WRh3 (P63/mmc), Ru_Rh, 1 out of 18; r2SCAN+rVV10; energy of substitution: 0.11 eV